| formula | symmetry | case | theory | result |
|---|---|---|---|---|
| ScAgCuIn | F-43m | +1% biaxial strain in the (001) plane | HISS | DOS within ~0.2 eV of EF 0.282 states/eV per atom; avg. Fermi velocity vF 7.609 10⁵ m/s; E_strain 0.846 meV/atom; average in-plane stress (tensile positive) 0.723 GPa |
| VCo₃Zn₂ intermetallic | P4/mmm | - | HSEsol | DOS within ~0.2 eV of EF 0.273 states/eV per atom |
| TiZnAl₂ intermetallic | I4/mmm | - | PBEsol+SOC | DOS within ~0.2 eV of EF 0.827 states/eV per atom; avg. Fermi velocity vF 3.750 10⁵ m/s |
| La₂Ge₂S | R3̄m | - | DFT (LDA) | DOS within ~0.2 eV of EF 0.354 states/eV per atom |
| cobalt nickel zinc nitride (Co₂NiZnN) | P4/mmm | - | DFT (r2SCAN) | DOS within ~0.2 eV of EF 0.439 states/eV per atom; spin polarization P close to the Fermi level -65.33 %; maximum local spin moment 1.395 Bohr magnetons |
| InBSb₂ | R3m | - | MS-PBEl | DOS within ~0.2 eV of EF 0.313 states/eV per atom |
| cobalt gallium germanide (Co₄Ga₃Ge) | P4/mmm | +0.5% uniaxial strain along [110] | HSE12s | DOS within ~0.2 eV of EF 0.347 states/eV per atom; spin polarization P close to the Fermi level -41.04 %; maximum local spin moment 2.008 Bohr magnetons; E_strain 0.005 meV/atom; uniaxial stress (+ tensile, − compressive) 0.108 GPa |
| La₂Ni₂Sn intermetallic | Immm | - | r2SCAN+rVV10+SOC | DOS within ~0.2 eV of EF 0.510 states/eV per atom |